Crystal; System; Method; Remark; Result
N2O on the bare TiN(100) surface; coverage 0.86 per nm², intact; rev-vdW-DF2; "the same calculation in r2SCAN+rVV10 missed its lab check; at best metastable, as a reacted form is lower in r2SCAN+rVV10"; electronic adsorption energy ΔE_ads, exothermic negative -0.92 eV
polar orthorhombic (Pca2_1) ZrO2, Si on 3.12% of cation sites, uncompensated O vacancies on 1.56% of O sites; stress-free, one quasi-random Zr31SiO63 cell, uniform polarization reversal with the polar and spacer layers swapping roles; r²SCAN; "the same calculation in r2SCAN+rVV10 missed its lab check; real films switch at far lower fields"; "intrinsic coercive field from max. dE/dP along the path, forward switching 8.5 MV/cm; E_c,int from the path's maximum slope, backward direction 4.4 MV/cm"
decomposition of adsorbed SiClN(C(CH3)(NCH3))(CH3) to adsorbed Me-amd and SiCl on Ni-terminated δ-phase Ni2Si(100) (lattice parameters b < a < c); Me-amd: N,N'-dimethylacetamidinate; optB88-vdW//rev-vdW-DF2; the same calculation in rev-vdW-DF2 missed its lab check; reaction barrier measured from the adsorbed reactant 0.59 eV
Al2SiO5 in non-crystalline form; reaction Si-O + NH3 → Si-NH2 + H-O of one molecule with one Si-O bond, at one 1.61 Å bond picked as typical, with the attacked Si bonded to 4 O, and the leaving O to 1 Si and 1 Al at an angle of 150° to the bond; r²SCAN on r²SCAN+rVV10 geometries; "the same calculation in r2SCAN+rVV10 missed its lab check on reaction energies; a learned potential made the glass; other bonds change too; the search is unsure in glasses with a metal; the attacked bond doesn't fully break"; energy of the product minus that of the free molecule plus the empty glass 1.80 eV
clean Si(001)-(2×1) with one Ga substituted at the closest like top-layer site that is not bonded to the reaction site; reaction GeH4(g) → GeH3* + H* (dissociative adsorption) at the two atoms of one dimer (bare Si and bare Si), 2.36 nm² cell; r²SCAN+rVV10; not checked against measurements; "adsorption energy before reaction (negative if bound) -0.43 eV; energy of the product relative to the separated reactants -2.41 eV"
gas-phase release of a singly charged chlorine cation from ZnClI⁺ to form ZnI; -; ωB97M-V//ωB97X-D3(BJ); not checked against measurements; dissociation energy at 0 K 7.41 eV
isolated neutral B–Nb atom pair; lowest electronic state found, relative to the separate atoms; scalar-relativistic ωB97M-V; not checked against measurements; "interatomic potential at 0.9 Å 56.77 eV; interatomic potential at 1 Å 33.60 eV; interatomic potential at 1.1 Å 19.26 eV; interatomic potential at 1.2 Å 10.47 eV; interatomic potential at 1.3 Å 4.619 eV; interatomic potential at 1.4 Å 1.096 eV"
gas-phase silylation reaction TiF4 + Si2Cl6 → Ti(SiCl3)F3 + SiCl3F; -; ωB97M-V//ωB97X-D3(BJ); "not checked against measurements; a far lower saddle may exist"; H(TS) − H(separated reactants) at 298 K on the singlet (S = 0) surface 188.8 kJ/mol
surface reaction AlHF_ads → AlF_ads + H_ads on single-crystal Rh(111); -; harmonic transition-state theory on r²SCAN+rVV10//rev-vdW-DF2; "the same calculation in rev-vdW-DF2 missed its lab check on barriers; a bond is so stretched that an adsorbate may be little more than its pieces; the slab's lower magnetic state isn't used"; "log10 of the rate constant of the forward reaction in s⁻¹ at 200 °C 13.0; log10 of the rate constant of the forward reaction in s⁻¹ at 300 °C 13.0; log10 of the rate constant of the forward reaction in s⁻¹ at 400 °C 13.1"
surface-fluorinated wurtzite ZnO(10-10), θ(F) = 11.9 nm⁻²; reaction ZnBr* + F* + SiBr4(g) → ZnBr2* + SiFBr3(g) at a top Zn atom (originally bonded to 4 F and 1 O), 1.34 nm² cell; ωB97M-V//r²SCAN+rVV10; "not checked against measurements; a state may be metastable; the surface is metastable, as it has a lower form"; ΔE_uptake of the ligand -1.08 eV
Zn at the bcc Mo Σ13 (431)[-111] symmetric tilt boundary; substituting for Mo 1.7 Å from the boundary plane, one solute atom per 1.01 nm²; r²SCAN; this method missed its lab check; E_seg vs. substitutional solute in bulk Mo (E_seg < 0: segregation favored) -0.19 eV
isolated neutral P–Mn atom pair; lowest electronic state found, spin-unrestricted; scalar-relativistic r²SCAN; -; "net number of unpaired spins at a separation of 0.2 Å 2; net number of unpaired spins at a separation of 0.25 Å 0.00; net number of unpaired spins at a separation of 0.3 Å 0.00; net number of unpaired spins at a separation of 0.35 Å 0.00; net number of unpaired spins at a separation of 0.4 Å 0.00; net number of unpaired spins at a separation of 0.45 Å 2"